Simulation summary

SCAN gives yttrium sesquioxide(001) (#114) (slab thickness = 11.7 Å) an ionization energy of 4.19 eV.
PBEsol gives titanium(III) nitride(11-20) (#187) (slab thickness = 8.6 Å) a density of states within about 0.2 eV of the Fermi level of 0.644 states/eV per atom and a spin polarisation near the Fermi level of 2.33 %.